| formula | system | functional | remark | result |
|---|---|---|---|---|
| Ir (single atom) / free-standing 1L h-BN with one V_B | - | r²SCAN+rVV10 | this method missed its lab check | −ΔE_ads at the most stable site, relative to the free atom 9.24 eV; saddle-point energy for passing through, measured from the free-atom limit -7.06 eV; most favourable site energy per Ir atom relative to bulk Ir -1.66 eV; relative energy of the pass-through transition state (zero: Ir atom in its bulk) 0.52 eV; relative energy of the deepest site (zero: adatom on pristine sheet) -8.18 eV; transition-state energy of through-layer migration, adatom on the pristine layer as reference -6.00 eV |
| hydroxyl-terminated α-Al2O3(0001) (bridging OH, 15.3 nm⁻²) | ordered monolayer of the silanetriol C18H40O3Si (O-H* + R-Si(OH)3 → O-Si(OH)2R* + H2O, R = octadecyl), 2-molecule cell, 3.41 molecules/nm² | rev-vdW-DF2 | this kind of calculation missed its lab check; such changes were mostly too negative; the silanes aren't cross-linked | Φ_coated − Φ_uncoated (step in E_vac at zero band bending) 1.00 eV |